Computed values

Calculations on tetragonal NiCoLaAs₂ [I4̄m2] with DFT-PBEsol yield a magnetic moment per atom of 0.14 Bohr magnetons per atom.
With DFT-r2SCAN, we obtain for rhombohedral Ag₂Pt₃ [R3̄m] a mean density of states in a window of roughly ±0.2 eV centred on E_F of 0.753 states/eV per atom.
Calculations on a neutral Li interstitial (Liᵢ) in trigonal CrMnCsF₆ [P312] (27-atom cell) with vdW-DF-C09 yield a total magnetic moment per cell of 25 Bohr magnetons and a maximum spin magnetic moment on a single atom of 4.585 Bohr magnetons.
With DFT-r2SCAN, we obtain for a neutral O monovacancy (VO) (3-fold site) in orthorhombic AgPdO₃ [Cmmm] (30-atom cell) an average nearest-neighbor outward relaxation at the defect site of -0.135 Å and a max. displacement of host atoms of 0.258 Å.
Calculations on the (100) surface of BaSnNb2O8 [C2/m] (13.5 Å film) with DFT-HSE06 yield a calculated minimum direct energy gap of 3.036 eV.
With rVV10, we obtain for a neutral native Br interstitial (Brᵢ) in rhombohedral PbBrI [R3̄m] (24-atom cell, from the pure elements) a defect formation enthalpy ΔH_f of 0.40 eV.
Calculations on trigonal Y₂CI₂ [P3̄m1] with optB88-vdW yield an electron effective mass m* of 0.44 m₀.
With DFT-r2SCAN, we obtain for the (100) face of tetragonal AgTiZr [P4/nmm] (10.4 Å film) a surface energy σ of 1.84 J m-2.
Calculations on a Sb atom occupying a Se lattice site (SbSe) in tetragonal CuGdOSe [P4/nmm] (1 in 8) with r²SCAN+SOC (remark: doubtful) yield a total magnetic moment per cell of 55.62 Bohr magnetons, a maximum spin magnetic moment on a single atom of 6.725 Bohr magnetons and a largest magnitude of the atomic orbital moment μ_L of 0.002 Bohr magnetons.
Calculations on In6Al3GaP10 [C2] with DFT-HSE06 yield a formation energy referenced to the I4̄m2 phases of In₃Ga₂P₅ and In₃Al₂P₅ of 0.552 meV per atom.
With DFT-HSE06, we obtain for tetragonal VGeO₄ [I4₁md] a maximum spin magnetic moment on a single atom of 1.019 Bohr magnetons and a median optical excitation energy of 8.672 eV.
Calculations on a two-dimensional crystal of monoclinic Ge₂PtSe₂Te₂ [C2/m] (2 layers) with HSE06+D3 yield an average nearest-neighbour interatomic distance of 2.507 Å, a distance between the outermost atomic planes of 14.61 Å and an average layer-to-layer distance of 8.383 Å.
With r²SCAN+SOC, we obtain for trigonal AlAuNiZr [P3̄m1] a mean density of states in a window of roughly ±0.2 eV centred on E_F of 0.460 states/eV per atom.
Calculations on a Co atom occupying an Ir lattice site (CoIr) in Cu3Au-type Ir₃Nb (8.33% Co) with MS-B86bl yield a mean density of states in a window of roughly ±0.4 eV centred on E_F of 0.425 states/eV per atom.
Calculations on a Bi atom occupying a Mo lattice site (BiMo) (site 1 of 3) in orthorhombic Mo₃Ti₅N₄ [Pmm2] (1 in 6) with r²SCAN+SOC yield a mean density of states in a window of roughly ±0.4 eV centred on E_F of 0.608 states/eV per atom.
Calculations on a Cu atom occupying an Ir lattice site (CuIr) (next to 6 Ir and 6 Ta) in tetragonal Ir₅Ta₄ [I4/mmm] (1 in 15) with optPBE-vdW (remark: doubtful: it includes the strain energy of another functional's geometry) yield a ΔE_sub of 1.59 eV.
With DFT-HSE06, we obtain for a (101̄0)-oriented film of Au₄Y₂Mg₃ (about 8 Å thick (on the ordered crystal's own axes), with Pd for the outermost Au) a mean density of states in a window of roughly ±0.2 eV centred on E_F of 0.434 states/eV per atom.
With r²SCAN+rVV10, we obtain for a neutral Ni interstitial in Ba4NiO6 [R-3c] (44-atom cell) a total magnetic moment per cell of 4 Bohr magnetons and a maximum spin magnetic moment on a single atom of 1.367 Bohr magnetons.
Calculations on tetragonal NiPt₃Ca₂Ge₄ [P4̄m2] with HSEsol yield a mean density of states in a window of roughly ±0.4 eV centred on E_F of 0.373 states/eV per atom.
With PET-MAD-S 1.6 (machine-learned potential), we obtain for Lu4Pd3PtSi4 [C2] a G_H of 35.40 GPa, a VRH-averaged elastic modulus E of 96.17 GPa, a highest Γ-point phonon frequency of the simulation cell of 362.0 cm^-1, a formation energy referenced to the I41md phases of LuPtSi and LuPdSi of 0.311 meV per atom, a ν_VRH of 0.358 and a longitudinal acoustic velocity (polycrystalline average) of 4.069 km/s.
With r²SCAN+D3(BJ)-ATM, we obtain for monoclinic Zn₄CdS₂Te₃ [Cm] a volume of 25.5 Å³ per atom.
Calculations on monoclinic PdNiK₄Te₄ [C2/m] with DFT-r2SCAN yield a ρ of 4.306 g/cc, an average nearest-neighbour interatomic distance of 2.951 Å, a length of lattice vector a of 11.03 Å, a b of 7.910 Å, a c lattice constant of 7.874 Å and a β (conventional cell) of 110.9 degrees.
Calculations on TiWO4 [C2/m] with PET-OMAD-S+D3(BJ) (machine-learned potential) yield a highest Γ-point phonon frequency of the simulation cell of 803.0 cm^-1.
With DFT-r2SCAN, we obtain for tetragonal TcRb₃O₄ [I4̄2m] an electron effective mass m* of 1.65 m₀.